DFT (r2SCAN) gives the (010) facet of orthorhombic barium metaniobate (space group C2221, no. 20) (terminated by 4 O, with 2 O beneath) an outward relaxation of surface O atoms relative to the slab center of 0.22 Å. DFT (r2SCAN) gives the (001) facet of α-TiPt (Pt-terminated, with Ti beneath) an outward relaxation of surface Pt atoms relative to the slab center of -0.17 Å. DFT (r2SCAN) predicts that the (210) facet of NaCl-type terbium(III) nitride (TbN-terminated, with TbN beneath) has an outward relaxation of surface Tb atoms relative to the slab center of -0.11 Å and an outward relaxation of surface N atoms relative to the slab center of -0.19 Å. r²SCAN+rVV10 predicts that the (001) facet of ordered GeSe0.5S0.5 (space group P21/m, no. 11) (Ge-terminated, with Se beneath) has an outward relaxation of surface Ge atoms relative to the slab center of -0.04 Å.